## amorphous SiO$_{2}$ slab bearing 4.1 OH per square nanometer of surface, band of the Mo-O stretch of O bonded to Mo (one mode per cell) at the reacting site after the step O-H* + O-MoOCl3* → (O)2MoOCl2* + HCl (earlier: MoOCl4 binds at O-H and loses Cl as HCl), in-plane cell area of 1.5 nm²
PBEsol results
remark: not checked against measurements; one small patch, and a learned potential made the glass; another conformer than in r2SCAN+rVV10; the product may have lower forms; rough, from few k-points
total in-plane IR intensity per cell (both components added): 140 km/mol